First-principles data

r²SCAN+U gives the (110) surface of NbVO4 (I41md) (ending in 2 O over NbV) an occupied surface-state energy referenced to the valence band top of 0.17 eV and a mean in-plane tensile surface stress of 0.4 N/m.
r2SCAN meta-GGA predicts that the (100) surface of CaGa2O4 (P21/c) (ending in half a plane of Ca over O) has an occupied surface-state energy referenced to the valence band top of 0.51 eV and a mean in-plane tensile surface stress of -0.8 N/m.
r2SCAN meta-GGA gives the (110) face of monoclinic CaMg<sub>2</sub>F<sub>6</sub> (C2/m, no. 12) (terminated by F over F and Mg) an occupied surface-state energy referenced to the valence band top of 0.56 eV and a mean in-plane tensile surface stress of 0.9 N/m.
r2SCAN meta-GGA predicts that the (110) surface of CsBC3BrF9 (P213) (ending in F (out of CF) over half a plane of F, half a plane of F, half a plane of F, F, C (out of CF) and C) has an occupied surface-state energy referenced to the valence band top of 0.50 eV, an E<sub>CBM</sub> − E<sub>SS</sub> (lowest unoccupied surface state) of 0.11 eV and a mean in-plane tensile surface stress of 0.0 N/m.